{"compound": "gaseous WOF4(OMe2)", "system": "name: (dimethyl ether)tetrafluorooxotungsten", "method": "ωB97X-D3(BJ)", "largest F-W-O angle [degrees]": 101, "O-W-O angle [degrees]": 179}